| crystal | case | theory | remark | Ir 4f7/2 core-level binding energy relative to EF (calibrated against one experimental peak) [eV] | binding energy offset of the iridium 4f7/2 photoemission peak from the substrate's own peak [eV] | Ir 4f7/2 XPS shift due to initial-state effects, measured from the substrate's own peak [eV] | final-state component of the Ir 4f7/2 CLS (referenced to the substrate line) [eV] |
|---|---|---|---|---|---|---|---|
| Ir(111) surface with a 1/4 ML (2×2) oxygen overlayer in fcc hollow sites | surface Ir atom (bonded to 9 Ir, and to F of the adsorbate; 1.2 Å below the adsorbate-free surface's top heavy atom; one of 2 alike) beside reacted XeF2 (split into Xe (on Ir) and 2 × F (on Ir)), θ = 0.98 nm⁻² | r²SCAN ΔSCF on r²SCAN+rVV10 geometries | its lab check passed, but had no case like this; other products may be lower | 60.81 | 0.01 | -0.02 | 0.03 |